Simulation summary

GGA-PBEsol predicts that Au3Zn (Pm-3m) has a density of electronic states g(E) within roughly 0.2 eV on either side of the Fermi level of 0.325 states/eV per atom, a G_VRH of 21.74 GPa, an E_Hill of 62.38 GPa, a C11 of 176.4 GPa, a C12 of 150.7 GPa and a C44 of 30.88 GPa.